{"formula": "Si-terminated bare CoSi2(111) surface (outermost trilayer Si-Co-Si)", "case": "C atom (bonded to H and 2 O) of intact adsorbed HCOOH, coverage 0.91 × 10¹⁴ cm⁻²", "xc": "PBEsol ΔSCF on r2SCAN+rVV10 geometries", "remark": "not checked against measurements; at best metastable, as a reacted form is lower", "C 1s binding energy plus the adsorbate-free surface's work function, minus the 1s binding energy of C bonded to H and 2 O in gas-phase HCOOH [eV]": -3.04}
{"formula": "the reaction MoO2Cl2* → MoOCl2* + O* on Mo(110) precovered with 23.2 B per nm²", "case": "1.12 nm² cell", "xc": "r2SCAN+rVV10//rev-vdW-DF2", "remark": "the same calculation in rev-vdW-DF2 missed its lab check on clean surfaces' barriers", "energy barrier for the surface reaction from the adsorbed initial state [eV]": 0.44, "saddle-point energy with respect to the gaseous reactant [eV]": -1.48, "transition-state destabilisation relative to the clean surface, both energies referenced to the gas (positive = less stable) [eV]": 3.73}